Q: What does the study of a defect (r2SCAN, against HSE06's band edges) give for a substitutional technetium impurity at the silicon site (TcSi) in monoclinic zinc metasilicate pyroxene?
A: The defect's formation energy in mid-gap, under the growth that favours it is 1.93 eV.